CsTl2MgCl5 (Immm); r2SCAN + spin-orbit coupling; VB spin splitting 0.00 meV; valence-band spin-splitting constant 0.00 eV Å; conduction band spin-splitting energy 0.00 meV; conduction-band spin-splitting coefficient α 0.00 eV Å
C13H15N3O2 (P2_1/m); r2SCAN + spin-orbit coupling; VB spin splitting 0.00 meV; valence-band spin-splitting constant 0.00 eV Å; conduction band spin-splitting energy 0.00 meV; conduction-band spin-splitting coefficient α 0.00 eV Å
C4H4Li2O6 (C222_1); r2SCAN + spin-orbit coupling; VB spin splitting 2 meV; conduction band spin-splitting energy 0.00 meV
SrCaCdAsP (Cmc2_1); r2SCAN + spin-orbit coupling; VB spin splitting 12 meV; valence-band spin-splitting constant 0.58 eV Å; conduction band spin-splitting energy 0.00 meV
Cs3Cd(NO3)I4 (Pnma); r2SCAN + spin-orbit coupling; VB spin splitting 0.00 meV; valence-band spin-splitting constant 0.00 eV Å; conduction band spin-splitting energy 0.00 meV; conduction-band spin-splitting coefficient α 0.00 eV Å
CaInBr3 (Cmcm); r2SCAN + spin-orbit coupling; VB spin splitting 0.00 meV; valence-band spin-splitting constant 0.00 eV Å; conduction band spin-splitting energy 0.00 meV; conduction-band spin-splitting coefficient α 0.00 eV Å
C9H8Br2O3 (P2_1); r2SCAN + spin-orbit coupling; VB spin splitting 6 meV; valence-band spin-splitting constant 0.06 eV Å; conduction band spin-splitting energy 0.00 meV
Cs4Zr6BBr17 (P-42_1m); r2SCAN + spin-orbit coupling; VB spin splitting 0.00 meV; conduction band spin-splitting energy 0.00 meV
ZnSnP4O12 (C2/c); r2SCAN + spin-orbit coupling; VB spin splitting 0.00 meV; valence-band spin-splitting constant 0.00 eV Å; conduction band spin-splitting energy 0.00 meV; conduction-band spin-splitting coefficient α 0.00 eV Å
NaNb2O4(AsO4) (P2_1/c); r2SCAN + spin-orbit coupling; VB spin splitting 0.00 meV; valence-band spin-splitting constant 0.00 eV Å; conduction band spin-splitting energy 0.00 meV; conduction-band spin-splitting coefficient α 0.00 eV Å
Fr4Ca3Br10 (I4/mmm); r2SCAN + spin-orbit coupling; VB spin splitting 0.00 meV; valence-band spin-splitting constant 0.00 eV Å; conduction band spin-splitting energy 0.00 meV; conduction-band spin-splitting coefficient α 0.00 eV Å
Ba2AtBr3 (P-4m2); r2SCAN + spin-orbit coupling; VB spin splitting 0.00 meV; conduction band spin-splitting energy 0.00 meV
BaAuScSe3 (Cmcm); r2SCAN + spin-orbit coupling; VB spin splitting 0.00 meV; valence-band spin-splitting constant 0.00 eV Å; conduction band spin-splitting energy 0.00 meV; conduction-band spin-splitting coefficient α 0.00 eV Å
Cs2OsO2F4 (I4/mmm); r2SCAN + spin-orbit coupling; VB spin splitting 0.00 meV; valence-band spin-splitting constant 0.00 eV Å; conduction band spin-splitting energy 0.00 meV; conduction-band spin-splitting coefficient α 0.00 eV Å
C7H3N2O6Rb (C2/c); r2SCAN + spin-orbit coupling; VB spin splitting 0.00 meV; valence-band spin-splitting constant 0.00 eV Å; conduction band spin-splitting energy 0.00 meV; conduction-band spin-splitting coefficient α 0.00 eV Å
C15H13Cl2NO2 (P-1); r2SCAN + spin-orbit coupling; VB spin splitting 0.00 meV; valence-band spin-splitting constant 0.00 eV Å; conduction band spin-splitting energy 0.00 meV; conduction-band spin-splitting coefficient α 0.00 eV Å
Cs6K3GaSb4 (P63/mmc); r2SCAN + spin-orbit coupling; VB spin splitting 0.00 meV; valence-band spin-splitting constant 0.00 eV Å; conduction band spin-splitting energy 0.00 meV; conduction-band spin-splitting coefficient α 0.00 eV Å
NaAgPb2Cl6 (R3); r2SCAN + spin-orbit coupling; VB spin splitting 31 meV; conduction band spin-splitting energy 260 meV; conduction-band spin-splitting coefficient α 0.89 eV Å
NaCa2InF8 (Pmmm); r2SCAN + spin-orbit coupling; VB spin splitting 0.00 meV; valence-band spin-splitting constant 0.00 eV Å; conduction band spin-splitting energy 0.00 meV; conduction-band spin-splitting coefficient α 0.00 eV Å
C19H15BBrNO2 (P-1); r2SCAN + spin-orbit coupling; VB spin splitting 0.00 meV; valence-band spin-splitting constant 0.00 eV Å; conduction band spin-splitting energy 0.00 meV; conduction-band spin-splitting coefficient α 0.00 eV Å
Na3Ca2AuO6 (C2/m); r2SCAN + spin-orbit coupling; VB spin splitting 0.00 meV; valence-band spin-splitting constant 0.00 eV Å; conduction band spin-splitting energy 0.00 meV; conduction-band spin-splitting coefficient α 0.00 eV Å
Sr3Ce2ZrN6 (C2/m); r2SCAN + spin-orbit coupling; VB spin splitting 0.00 meV; valence-band spin-splitting constant 0.00 eV Å; conduction band spin-splitting energy 0.00 meV; conduction-band spin-splitting coefficient α 0.00 eV Å
C9H10O4 (P1); r2SCAN + spin-orbit coupling; VB spin splitting 0.00 meV; conduction band spin-splitting energy 0.00 meV
LaYO2I2 (P4mm); r2SCAN + spin-orbit coupling; VB spin splitting 0.00 meV; conduction band spin-splitting energy 0.00 meV
RbKGa3 (I4/mmm); r2SCAN + spin-orbit coupling; VB spin splitting 0.00 meV; valence-band spin-splitting constant 0.00 eV Å; conduction band spin-splitting energy 0.00 meV; conduction-band spin-splitting coefficient α 0.00 eV Å
Tl2PaTaO8 (Cmmm); r2SCAN + spin-orbit coupling; VB spin splitting 0.00 meV; valence-band spin-splitting constant 0.00 eV Å; conduction band spin-splitting energy 0.00 meV; conduction-band spin-splitting coefficient α 0.00 eV Å
(H5O2)(BF4) (P2_1/c); r2SCAN + spin-orbit coupling; VB spin splitting 0.00 meV; valence-band spin-splitting constant 0.00 eV Å; conduction band spin-splitting energy 0.00 meV; conduction-band spin-splitting coefficient α 0.00 eV Å
Na2Mo2O7 (Cmce); r2SCAN + spin-orbit coupling; VB spin splitting 0.00 meV; valence-band spin-splitting constant 0.00 eV Å; conduction band spin-splitting energy 0.00 meV; conduction-band spin-splitting coefficient α 0.00 eV Å
LiNbSe3 (Cc); r2SCAN + spin-orbit coupling; VB spin splitting 0.00 meV; valence-band spin-splitting constant 0.06 eV Å; conduction band spin-splitting energy 15 meV
LiS2 (P2_1/c); r2SCAN + spin-orbit coupling; VB spin splitting 0.00 meV; valence-band spin-splitting constant 0.00 eV Å; conduction band spin-splitting energy 0.00 meV; conduction-band spin-splitting coefficient α 0.00 eV Å
Cs2RbSn2Br7 (I4/mmm); r2SCAN + spin-orbit coupling; VB spin splitting 0.00 meV; valence-band spin-splitting constant 0.00 eV Å; conduction band spin-splitting energy 0.00 meV; conduction-band spin-splitting coefficient α 0.00 eV Å
KNa2POS3 (Cm); r2SCAN + spin-orbit coupling; VB spin splitting 0.00 meV; conduction band spin-splitting energy 0.00 meV